Computed values

* thermal ALD of RhAl on Al/Rh-terminated RhAl(110) from [RhCl(CO)2]2, then AlH(CH3)2, doses: 10 Pa for 2 s then 100 Pa for 10 s, with 5 s purges: a mean-field microkinetic model on RPBE//rev-vdW-DF2 (worse than guessing on published processes) (remark: this model missed its lab check; growth from the precursor alone may be false; the model has no sink for the precursor's carbon, so any that stays limits growth; self-limited growth, off the film's composition, with solid C favoured) net Al growth per cycle at 100 °C 0.00 atoms/nm², net Rh growth per cycle at 100 °C 16 atoms/nm²